First-principles data

Ba3In2Ge4 (C2/m), (110) surface, 8.4 Å film
functional: LDA
remark: doubtful: it includes the strain energy of another functional's geometry
surface formation energy: 0.72 J m-2

NaIBr2 (P63/mmc), (11-20) surface, 4.6 Å film
functional: PET-OMat-S (machine-learned potential)
surface formation energy: 0.05 J m-2

(010)-oriented Ag2CaBa2S4 surface (C2/m, no. 12), slab thickness = 6.1 Å
functional: MACE-MPA-0 (machine-learned potential)
surface formation energy: 0.79 J m-2

BaSrCuGe (R3m), (11-20) surface, 8.6 Å film
functional: PET-OMAD-S (machine-learned potential)
surface formation energy: 0.55 J m-2

Zn4Al3 (P63/m), (0001) surface, 4.6 Å film
functional: SevenNet-l3i5 (machine-learned potential)
surface formation energy: 0.50 J m-2

InAl4PSb4 (I-4), (100) surface, 19.2 Å film
functional: PBEsol
surface formation energy: 0.90 J m-2

(100)-oriented ZnCu2Y surface (Pnma, no. 62), slab thickness = 10.2 Å
functional: MACE-MPA-0 (machine-learned potential)
surface formation energy: 1.26 J m-2

(100)-oriented InNi2Zr2 surface (Cmmm, no. 65), slab thickness = 7.8 Å
functional: PBEsol
surface formation energy: 2.02 J m-2

(100)-oriented RuNiCaGe2 surface (I-4m2, no. 119), slab thickness = 6.0 Å
functional: vdW-DF-C09
remark: doubtful: it includes the strain energy of another functional's geometry
surface formation energy: 1.84 J m-2

(110)-oriented NiMg5 surface (P4/mmm, no. 123), slab thickness = 8.8 Å
functional: HSE06
remark: doubtful: it includes the strain energy of another functional's geometry
surface formation energy: 0.88 J m-2

InAl4P5 (I-4), (100) surface, 4.4 Å film
functional: r2SCAN+D3(BJ)-ATM
surface formation energy: 1.37 J m-2

Ti2NbRu3 (P4/mmm), (110) surface, 8.7 Å film
functional: PBEsol
surface formation energy: 2.62 J m-2

Ga3NPAs (Imm2), (100) surface, 5.5 Å film
functional: r2SCAN
surface formation energy: 0.89 J m-2

(010)-oriented AlCoLa surface (P2_1/c, no. 14), slab thickness = 8.8 Å
functional: HSE12
remark: doubtful: it includes the strain energy of another functional's geometry
surface formation energy: 1.08 J m-2

(001)-oriented AlFe6Si5 surface (Immm, no. 71), slab thickness = 11.7 Å
functional: LDA
remark: doubtful: it includes the strain energy of another functional's geometry
surface formation energy: 2.66 J m-2

(11-20)-oriented AgCl surface (R3m, no. 160), slab thickness = 8.4 Å
functional: HSE06
remark: doubtful: it includes the strain energy of another functional's geometry
surface formation energy: 0.18 J m-2